Calculated properties

According to optB88-vdW//rev-vdW-DF2, the O*-assisted transformation of Rh(acac)3* into Rh(CH$_{3}$C(O)CHC(CH$_{2}$)O)(acac)2* and OH* on Rh(211) (acac: acetylacetonate) (remark: the same calculation in rev-vdW-DF2 missed its lab check) has an energy barrier measured from the isolated adsorbed reactants of 1.30 eV.